## Na₃O₄Pa (P2/c)
HSE results
theoretical band gap: 5.19 eV

## Ba12CoHf10NbO36 (R3m), no spin
r2SCAN+rVV10 results
formation energy: -3.56 eV/atom

## PtS₂ (platinum disulfide) (Fd3̄m)
HSE results
theoretical least direct gap: 2.22 eV
density: 6.93 g/cm³
energy above competing phases: 8 meV/atom
lab value: PtS2 (P-3m1): density = 7.66 g/cm³ (298 K)

## CdF₅InOZn (Pc)
r2SCAN+rVV10, averaged at 300 K results
mean hole mass: 14.42 mₑ